Within HSE06+D3, a sheet of SrH2S2 (P-3m1) (1 layer) is found to have a theoretical smallest valence-to-conduction band gap at the same k-point of 4.926 eV and a directional harmonic mean hole mass ⟨1/mh*⟩⁻¹ of 0.840 m_e.
Within DFT-PBEsol, IrPTe(001) (Pbca) (6.1 Å thick layer) is found to have a theoretical smallest valence-to-conduction band gap at the same k-point of 0.838 eV.
P_Se in ordered InTe₀.₅Se₀.₅ (R3̄m) (substituted fraction x = 1/7) was studied in DFT-PBEsol, where its substitutional energy equals 0.58 eV.
Ni₂Fe (P6̄2m) was studied in EAM (force field), where its volume equals 10.9 A^3/atom.
As_Si (next to 1 Mo, 5 Si and 4 W) in MoW₂HfSi₈ (Fmmm) (substituted fraction x = 1/16) was studied in PET-OMAD-S (machine-learned potential), where its substitutional energy equals 0.78 eV.
Within HSE12s, Ag₃NaRa₂Si₂S₈ (P2) is found to have an optical transition energy (median) of 7.333 eV.
Ge_P (site 1 of 2) in Al₂Sr₃P₄ (C2/c) (substituted fraction x = 1/16) was studied in DFT-r2SCAN, where its net magnetic moment of the simulation cell (spin only) equals 1 μB and its max. atomic spin moment ms equals 0.264 μB.
AgPt(101̄1) (R3̄m) (4.8 Å thick layer) was studied in MS-PBEl (remark: doubtful: it includes the strain energy of another functional's geometry), where its specific surface energy equals 1.39 J m⁻².
Ni₅Pd₄Fe₄(100) (I4/m) (14.0 Å thick layer) was studied in DFT-r2SCAN (remark: doubtful: it includes the strain energy of another functional's geometry), where its specific surface energy equals 2.02 J m⁻².
V_Zr× in ZrScSi (P4/nmm) (24 atoms per supercell) was studied in DFT-PBEsol, where its mean density of states in a window of roughly ±0.4 eV centred on EF equals 0.920 states/eV per atom.
Within GW (G0W0@HSE06), Bi₂Te₂O₇ (C2/m) is found to have a theoretical band gap of 4.15 eV.
Within r2SCAN+SOC, the (110) surface of Ta5W4Cu (P4/mmm) (9.1 Å film) is found to have a work function of 4.83 eV.